At the r2SCAN shifted to the HSE06 gap level, cesium zinc borate fluoride (CsZn2(BO3)F2) in R32, #155 shows an ordinary refractive index at 589 nm of 1.53 and a real part of the refractive index for E ∥ c at 589 nm of 1.49.
According to r2SCAN+rVV10 shifted to the HSE06 gap, K2NdPmTe4 in P2/m, #10 has a RI (λ = 589 nm, ⊥ ab plane) of 2.63, a n (E ∥ b, λ = 589 nm) of 2.99 and a refractive index along the a axis at 589 nm of 2.99.
According to r2SCAN+rVV10 shifted to the HSE06 gap, C5H22B11NSn in P-1, #2 has a principal refractive index at 589 nm (axis inclined 54° to c) of 1.79, a n(589 nm) at 33° from the b axis of 1.85 and a principal refractive index at 589 nm (axis inclined 38° to c) of 1.94.
At the r2SCAN+U shifted to the HSE06 gap level, titanium(III) oxide (Ti2O3) in Cc, #9 shows a principal refractive index at 589 nm (axis inclined 32° to c) of 2.70, a n(589 nm) at 3° from the b axis of 2.98 and a RI at 589 nm (vibration direction 31° from a) of 3.03.